Calculated properties

(001) monoclinic thallium mercury bromide Tl2HgBr4 surface (space group C2/m, No. 12), 14.8 Å thick film by r²SCAN -> surface energy per unit area 0.07 J m⁻²
rhombohedral lead metastannate (PbSnO3) (space group R-3, No. 148), (11-20) facet, 8.2 Å thick film by DFT-LDA (remark: doubtful: it includes the strain energy of another functional's geometry) -> surface energy per unit area 0.81 J m⁻²
(100) tetragonal yttrium scandium antimonide YSc2Sb3 surface (space group I4/mmm, No. 139), 4.2 Å thick film by SevenNet-0 (machine-learned potential) -> surface energy per unit area 0.87 J m⁻²
Hf3Rh2PdAl3 (space group P-62m), (10-10) surface, 18.5 Å film by r2SCAN+SOC (remark: doubtful: it includes the strain energy of another functional's geometry) -> surface energy per unit area 2.26 J m⁻²